First-principles data

Calculations on olivine-type Mg2SiS4 [Pnma] with r2SCAN shifted to the HSE06 gap yield a refractive index in the long-wavelength limit of 2.18, a high-frequency relative permittivity of 4.74, a refractive index at 589 nm of 2.25, a birefringence in the long-wavelength limit of 0.063, a birefringence (λ = 589 nm) of 0.070 and a V-number of 25.